Calculated properties

Within MACE-MPA-0 (machine-learned potential), PtPd2CoS6 (R-3) is found to have a formation enthalpy of -0.16 eV per atom.

V2Si (I4/mcm) was studied in DFT-LDA, where its average DOS within approximately ±0.2 eV of the Fermi level equals 1.131 states/eV per atom.

AlB3P4 (R3m) was studied in OFR2 (remark: doubtful: it includes the strain energy of another functional's geometry), where its formation enthalpy equals -0.30 eV per atom.

Within DFT-LDA, ordered In0.75Al0.25Sb (Cm) is found to have a calculated band gap of 0.00 eV.

Within rSCAN, Ir2FeMo (Pmmm) (in the CrFeIr2 lattice) is found to have a net magnetization of 0.70 μB per atom.

Pb3Si4C2Ge5 (R3m) was studied in rSCAN (remark: doubtful: it includes the strain energy of another functional's geometry), where its formation enthalpy equals 0.58 eV per atom.

GaNiIrAl (F-43m) was studied in r²SCAN, where its volume per atom equals 13.0 Å³ per atom.

Within WC, Ga2MoTi3 (Cmmm) is found to have an average DOS within approximately ±0.2 eV of the Fermi level of 0.429 states/eV per atom.

ScCa2BaO4F (I4/mcm) was studied in GGA-PBEsol, where its volume per atom equals 14.2 Å³ per atom.

Within r2SCAN+D3(BJ), N (Cmcm) (under 1.5 GPa) is found to have an electron band mass of 1.69 mₑ.

Within r²SCAN, Sr2CaIn2As4 (C2/m) is found to have a reciprocal of the direction-averaged inverse hole effective mass of 0.544 mₑ.

Ag3Te6BrCl2 (P1) was studied in r²SCAN (remark: doubtful: it includes the strain energy of another functional's geometry), where its formation enthalpy equals -0.22 eV per atom.